DFT results

rev-vdW-DF2//r2SCAN+rVV10 gives the reaction Hf(NEtMe)4 → C12H31HfN4* + H* (by C-H scission, on the surface's metal atoms; Hf(NEtMe)4 = tetrakis(ethylmethylamido)hafnium) on Ru(0001) surface covered by a quarter monolayer of oxygen on hcp sites in a (2×2) pattern (in-plane cell area 1.01 nm²) (remark: not checked against measurements) a reaction energy from the separated reactants to the adsorbed products, with the surface annealed of -2.37 eV.
rev-vdW-DF2 gives the dissociation step *Mo(C6H6)(CO)3 → *Mo(CO)3 + *C6H6 on O/Mo(110) with 11.4 O atoms per nm² already on the surface (slab cell with a surface area of 1.75 nm²) (remark: this method puts whole depositions too far uphill; the layer rearranges into a higher form than its reference, and a lower one may exist; the layer has a lower arrangement that the search missed) an energy of reaction with all species adsorbed separately of 0.35 eV.